Computed values

compound & symmetry & case & functional & remark & calculated band gap [eV] \\
\hline
LaGaN₂ & No. 152 & [0001] axis strained by -3.6%, remaining dimensions unchanged & DD-r2SCANH & - & 4.2 \\
Ba₂RuZnO₆ & No. 225 & - & vdW-DF2 & not the ground state & 0.0 \\